{"formula": "Mn₅Al₂", "sg": "C2/m", "case": "at 6 GPa", "xc": "DFT (LDA)", "near-Fermi-level density of states (DOS, window half-width ≈ 0.2 eV) [states/eV per atom]": 0.917}
{"formula": "ZrPtAg₂", "sg": "Cmcm", "xc": "hybrid DFT (HSE06)", "near-Fermi-level density of states (DOS, window half-width ≈ 0.2 eV) [states/eV per atom]": 0.424}
{"formula": "Cr₄Ru", "sg": "I4/m", "case": "ε_biax = -1% in the (001) plane", "xc": "revTPSS", "near-Fermi-level density of states (DOS, window half-width ≈ 0.2 eV) [states/eV per atom]": 1.132}
{"formula": "TaNbC", "sg": "Fmmm", "xc": "WC", "near-Fermi-level density of states (DOS, window half-width ≈ 0.2 eV) [states/eV per atom]": 0.463}
{"formula": "TaWSSe₃", "sg": "P3m1", "xc": "v2-sregTM", "near-Fermi-level density of states (DOS, window half-width ≈ 0.2 eV) [states/eV per atom]": 0.450}
{"formula": "CoAlSi", "sg": "P21/m", "xc": "hybrid DFT (HSE06)", "near-Fermi-level density of states (DOS, window half-width ≈ 0.2 eV) [states/eV per atom]": 0.358, "G_Hill [GPa]": 88.32, "E_Hill [GPa]": 223.5, "Poisson's ratio (Voigt–Reuss–Hill average)": 0.265, "polycrystalline longitudinal sound velocity [km/s]": 7.616, "vt (polycrystal) [km/s]": 4.305}
{"formula": "V₂MoCr", "sg": "F4̄3m", "case": "under biaxial strain of +3% in the (001) plane, other dimensions fixed", "xc": "hybrid DFT (HSE06)", "near-Fermi-level density of states (DOS, window half-width ≈ 0.2 eV) [states/eV per atom]": 0.777, "Fermi-surface average of vF [10⁵ m/s]": 5.443, "strain energy [meV atom⁻¹]": 37.20, "mean in-plane stress (negative in compression) [GPa]": 14.30}
{"formula": "BaPt2B2C", "sg": "I4/mmm", "xc": "DFT (PBEsol)", "near-Fermi-level density of states (DOS, window half-width ≈ 0.2 eV) [states/eV per atom]": 0.155, "G_Hill [GPa]": 69.56, "E_Hill [GPa]": 183.9, "single-crystal elastic constant C11 [GPa]": 228.5, "single-crystal elastic constant C12 [GPa]": 168.9, "single-crystal elastic constant C13 [GPa]": 111.3}
{"formula": "PtSnO", "sg": "P3m1", "xc": "DFT (LDA)", "near-Fermi-level density of states (DOS, window half-width ≈ 0.2 eV) [states/eV per atom]": 0.350, "Fermi-surface average of vF [10⁵ m/s]": 3.519}
{"formula": "HfNbSi₂C₄", "sg": "P3m1", "case": "under biaxial strain of -2.25% in the (0001) plane, other dimensions fixed", "xc": "PBEsol+SOC", "near-Fermi-level density of states (DOS, window half-width ≈ 0.2 eV) [states/eV per atom]": 0.378}
{"formula": "Zr2Pt2GaAl", "sg": "P-6m2", "xc": "hybrid DFT (HSE06)", "near-Fermi-level density of states (DOS, window half-width ≈ 0.2 eV) [states/eV per atom]": 0.474}
{"formula": "TiPd2", "sg": "I4/mmm", "case": "+3% uniaxial strain along [100], other dimensions held", "xc": "DFT (LDA)", "near-Fermi-level density of states (DOS, window half-width ≈ 0.2 eV) [states/eV per atom]": 0.674, "Fermi-surface average of vF [10⁵ m/s]": 3.268, "strain energy [meV atom⁻¹]": 6.509, "uniaxial stress σ (positive in tension) [GPa]": 5.073}
{"formula": "Sr₃N₂", "sg": "P3̄m1", "xc": "optB88-vdW", "near-Fermi-level density of states (DOS, window half-width ≈ 0.2 eV) [states/eV per atom]": 0.618}
{"formula": "NbZr₂TiN₄", "sg": "Pmm2", "xc": "r2SCAN+SOC", "near-Fermi-level density of states (DOS, window half-width ≈ 0.2 eV) [states/eV per atom]": 0.360}
{"formula": "Nb₂InC", "sg": "R3m", "xc": "rev-vdW-DF2", "near-Fermi-level density of states (DOS, window half-width ≈ 0.2 eV) [states/eV per atom]": 0.428, "Fermi-surface average of vF [10⁵ m/s]": 4.430}
{"formula": "Sr₂Ag₃In", "sg": "Cm", "case": "at 2 GPa", "xc": "DFT (LDA)", "near-Fermi-level density of states (DOS, window half-width ≈ 0.2 eV) [states/eV per atom]": 0.588}
{"formula": "CaCd₃", "sg": "Pm3̄m", "case": "in the unit cell of CaIn₃", "xc": "hybrid DFT (HSE06)", "near-Fermi-level density of states (DOS, window half-width ≈ 0.2 eV) [states/eV per atom]": 0.483, "Fermi-surface average of vF [10⁵ m/s]": 9.058}
{"formula": "AgYSn₂", "sg": "P4/mmm", "case": "in the unit cell of MgYSn₂", "xc": "r2SCAN-L", "near-Fermi-level density of states (DOS, window half-width ≈ 0.2 eV) [states/eV per atom]": 0.452}
{"formula": "Ta₃WN₄", "sg": "P6̄m2", "xc": "SCAN", "near-Fermi-level density of states (DOS, window half-width ≈ 0.2 eV) [states/eV per atom]": 0.274}
{"formula": "MoAlO₄", "sg": "Cmmm", "xc": "r2SCAN+rVV10", "near-Fermi-level density of states (DOS, window half-width ≈ 0.2 eV) [states/eV per atom]": 0.203}
{"formula": "Ca₂Rh₃Li", "sg": "R3̄m", "xc": "hybrid DFT (HSE06)", "near-Fermi-level density of states (DOS, window half-width ≈ 0.2 eV) [states/eV per atom]": 0.261, "degree of spin polarisation around EF [%]": -10.78, "G_Hill [GPa]": 36.58, "E_Hill [GPa]": 96.24, "single-crystal elastic constant C11 [GPa]": 183.5, "single-crystal elastic constant C12 [GPa]": 86.51}
{"formula": "HfTiMoCu", "sg": "P4mm", "xc": "rSCAN", "near-Fermi-level density of states (DOS, window half-width ≈ 0.2 eV) [states/eV per atom]": 0.876, "Fermi-surface average of vF [10⁵ m/s]": 3.664}
{"formula": "Hf₂C", "sg": "R3̄m", "xc": "TPSS", "near-Fermi-level density of states (DOS, window half-width ≈ 0.2 eV) [states/eV per atom]": 0.577, "Fermi-surface average of vF [10⁵ m/s]": 3.848}
{"formula": "TiZn", "sg": "P4/nmm", "xc": "r2SCAN+D3(BJ)-ATM", "remark": "doubtful", "near-Fermi-level density of states (DOS, window half-width ≈ 0.2 eV) [states/eV per atom]": 0.811, "Fermi-surface average of vF [10⁵ m/s]": 2.776}